{"formula": "the reaction Ta((CH3)3CN)(NH2)* → Ta(NH2)* + (CH3)3CN* on N-terminated ε-TaN(10-11)", "xc": "rev-vdW-DF2", "Ta-N distance in the transition state (breaking bond) [Å]": 3.33, "magnitude of the transition state's imaginary frequency (rigid slab) [cm-1]": 57, "net Bader charge on the adsorbate in the transition state [e]": 0.00, "zero-point correction to the forward barrier [eV]": -0.05}